First-principles data

According to r2SCAN, from the optical spectrum, Mg2Ga in #62 has a Drude plasma frequency of 6.27 eV.
At the r2SCAN meta-GGA level, K3Pb5ThF17 in P1 shows a shear modulus G of 19 GPa and a Young's modulus of 50 GPa.
At the r2SCAN+rVV10 level, Cu3In in #221 shows a shear modulus G of 42 GPa and a Young's modulus of 114 GPa.
At the Boltzmann transport at a constant relaxation time (r2SCAN's bands fitted to HSE06's, with spin-orbit coupling) level, RaBa2PbTe4 in #65 (temperature: 600, bands: hse06, doping: 21) shows a S (p-type, 10²¹ cm⁻³, 600 K, constant τ) of 121 μV/K, a conductivity effective mass m*_c at 600 K for a hole concentration of 10²¹ cm⁻³ of 1.91 m_e, a complexity factor N_v*K* for p-type doping of 10²¹ carriers/cm³ at 600 K of 1.3, a power factor S²σ at optimal hole doping at 600 K for a relaxation time of 10 fs of 22.7 μW/(cm K²), a best-axis power factor S²σ at optimal hole doping at 600 K for a relaxation time of 10 fs of 27.3 μW/(cm K²) and a p-type power factor anisotropy at 600 K (best-axis peak over worst-axis value at the same doping) of 1.7.